First-principles data

## HfZr3Pd2 in P4mm, Pt substituting for Pd (next to 8 Zr), 1 in 8
r2SCAN results
substitution energy E$_{sub}$: -0.90 eV